First-principles data

α-cristobalite SiO2(101) surface with a single-silanol density of 4.9 nm⁻², reaction O-VO(OiPr)2* + H → O-VO(OiPr)* + iPrOH (ligand's removal by a hydrogen atom; following O-H* + VO(OiPr)3 → O-VO(OiPr)2* + iPrOH; the grafted V is bonded to one O of the surface), 1.63 nm² surface cell
functional: transition-state theory on HSE06-D3(BJ)//r2SCAN+rVV10
remark: not checked against measurements
log10 of the rate of crossing the barrier in s⁻¹ (from the gas at 1 Torr, per free site, 100 °C): 1.1
log10 of the rate of crossing the barrier in s⁻¹ (from the gas at 1 Torr, per free site, 200 °C): 2.0
log10 of the rate of crossing the barrier in s⁻¹ (from the gas at 1 Torr, per free site, 300 °C): 2.6
log10 of the rate of crossing the barrier in s⁻¹ (from the gas at 1 Torr, per free site, 400 °C): 3.0

H-passivated Ge(111), reaction SnCl2(g) + H* → SnHCl2* (insertion in a surface bond) at a surface Ge atom, 1.25 nm² surface cell
functional: transition-state theory on rev-vdW-DF2//r2SCAN+rVV10
remark: not checked against measurements
log10 of the rate of crossing the barrier in s⁻¹ (from the gas at 1 Torr, per free site, 300 °C): -6.3
log10 of the rate of crossing the barrier in s⁻¹ (from the gas at 1 Torr, per free site, 400 °C): -5.1
log10 of the rate of crossing the barrier in s⁻¹ (from the gas at 1 Torr, per free site, 500 °C): -4.3
log10 of the rate constant of crossing the barrier in s⁻¹ (from the adsorbed state, 300 °C): 1.1
log10 of the rate constant of crossing the barrier in s⁻¹ (from the adsorbed state, 400 °C): 2.8
log10 of the rate constant of crossing the barrier in s⁻¹ (from the adsorbed state, 500 °C): 4.0

clean InAs(001)-β2(2×4), reaction H2O(g) → OH* + H* (dissociative adsorption) at the two atoms of one dimer (bare As and bare As), the dimer is a top one, 2.96 nm² cell
functional: transition-state theory on rev-vdW-DF2//r2SCAN+rVV10
remark: r2SCAN+rVV10 missed its lab check on barriers; a higher saddle may lie on the way
log10 of the rate of crossing the barrier in s⁻¹ (from the gas at 1 Torr, per free site, 400 °C): -9.1
log10 of the rate of crossing the barrier in s⁻¹ (from the gas at 1 Torr, per free site, 550 °C): -6.8
log10 of the rate of crossing the barrier in s⁻¹ (from the gas at 1 Torr, per free site, 700 °C): -5.2

Si(110), with one H on each top Si atom, etch step H2O2(g) → H2O (near the surface, with no covalent bond to it) + O (on the site's own Si and its neighbour Si), with the surface's Si-Si (the named bond) parted (the first reaction of H2O2 near the Si-Si chain bond of (*Si)(*SiH)2SiH), 1.25 nm² cell
functional: transition-state theory on r2SCAN+rVV10
remark: this method missed its lab check on barriers; another bond may react more easily
log10 of the rate of crossing the barrier in s⁻¹ (from the gas at 1 Torr, per free site, 25 °C): -7.2
log10 of the rate of crossing the barrier in s⁻¹ (from the gas at 1 Torr, per free site, 250 °C): -2.6
log10 of the rate of crossing the barrier in s⁻¹ (from the gas at 1 Torr, per free site, 600 °C): 0.0
log10 of the rate constant of crossing the barrier in s⁻¹ (from the adsorbed state, 25 °C): -0.8
log10 of the rate constant of crossing the barrier in s⁻¹ (from the adsorbed state, 250 °C): 4.7

OH- and H-capped Si0.5Ge0.5(100) (each dimer's Si bearing OH, its Ge bearing H, on alternate sides of the row), etch step (*GeH)(*Si)2Si(OH) + HF(g) → (*GeH)(*Si)SiF(OH) + *SiH (HF breaking the Si-Si back bond), before the step the site Si has bonds of 1.66 (to O), 2.35 and 2.37 (to Si) and 2.47 Å (to Ge), 1.22 nm² slab cell
functional: transition-state theory on ωB97M-V//r2SCAN+rVV10 with a CCSD(T) cluster correction
remark: r2SCAN+rVV10 missed its lab check on barriers; one random arrangement of the alloy
log10 of the rate of crossing the barrier in s⁻¹ (from the gas at 1 Torr, per free site, 25 °C): -19.1
log10 of the rate of crossing the barrier in s⁻¹ (from the gas at 1 Torr, per free site, 250 °C): -9.7
log10 of the rate of crossing the barrier in s⁻¹ (from the gas at 1 Torr, per free site, 600 °C): -4.6
log10 of the rate constant of crossing the barrier in s⁻¹ (from the adsorbed state, 25 °C): -19.0
log10 of the rate constant of crossing the barrier in s⁻¹ (from the adsorbed state, 250 °C): -5.4
log10 of the rate constant of crossing the barrier in s⁻¹ (from the adsorbed state, 600 °C): 1.9

otherwise H-covered Ge(001)-2×1, reaction SbH3(g) → SbH2* + H* (dissociative adsorption; SbH2 goes to the Sn atom and H to the Ge atom) at the two atoms of one dimer (bare Ge and bare Sn), 2.56 nm² cell
functional: transition-state theory on rev-vdW-DF2//r2SCAN+rVV10
remark: r2SCAN+rVV10 missed its lab check on barriers; one fragment hasn't reached its own site
log10 of the rate of crossing the barrier in s⁻¹ (from the gas at 1 Torr, per free site, 300 °C): 3.6
log10 of the rate of crossing the barrier in s⁻¹ (from the gas at 1 Torr, per free site, 400 °C): 3.4
log10 of the rate of crossing the barrier in s⁻¹ (from the gas at 1 Torr, per free site, 500 °C): 3.3
log10 of the rate constant of crossing the barrier in s⁻¹ (from the adsorbed state, 300 °C): 8.9
log10 of the rate constant of crossing the barrier in s⁻¹ (from the adsorbed state, 400 °C): 9.4
log10 of the rate constant of crossing the barrier in s⁻¹ (from the adsorbed state, 500 °C): 9.8

amorphous Si3N4 with 4.3 NH2 and 4.3 NH per nm², etch step (*N)3SiF + HF(g) → (*N)2SiF2 + *NH (HF breaking the Si-N back bond, with a neighbouring group of the surface as the proton's relay), at the Si that starts bonded to F at 1.60, N at 1.73, N at 1.76 and N at 1.78 Å, whose 1.78 Å bond breaks, 1.16 nm² cell
functional: transition-state theory on rev-vdW-DF2//r2SCAN+rVV10
remark: r2SCAN+rVV10 missed its lab check on barriers; a higher saddle may lie on the way; its edge-sharing tetrahedra may be unusually reactive; one patch of a glass that a learned potential made; one site of one small amorphous model; the surface is metastable, as it has a lower form
log10 of the rate of crossing the barrier in s⁻¹ (from the gas at 1 Torr, per free site, 250 °C): -4.0
log10 of the rate of crossing the barrier in s⁻¹ (from the gas at 1 Torr, per free site, 600 °C): -1.6
log10 of the rate constant of crossing the barrier in s⁻¹ (from the adsorbed state, 25 °C): -11.8
log10 of the rate constant of crossing the barrier in s⁻¹ (from the adsorbed state, 250 °C): -1.7
log10 of the rate constant of crossing the barrier in s⁻¹ (from the adsorbed state, 600 °C): 3.7

hydroxylated (0001) surface of α-Al2O3 with a bridging OH density of 15.3 nm⁻², reaction O-AlMe2* + N2O → O-AlMe(OMe)* + N2 (oxidant's insertion; following O-H* + AlMe3 → O-AlMe2* + CH4; the grafted Al is bonded to one O and one OH of the surface), 1.37 nm² surface cell
functional: transition-state theory on RPBE//r2SCAN+rVV10
remark: not checked against measurements
log10 of the rate of crossing the barrier in s⁻¹ (from the gas at 1 Torr, per free site, 100 °C): -21.5
log10 of the rate of crossing the barrier in s⁻¹ (from the gas at 1 Torr, per free site, 200 °C): -16.4
log10 of the rate of crossing the barrier in s⁻¹ (from the gas at 1 Torr, per free site, 300 °C): -13.1
log10 of the rate of crossing the barrier in s⁻¹ (from the gas at 1 Torr, per free site, 400 °C): -10.7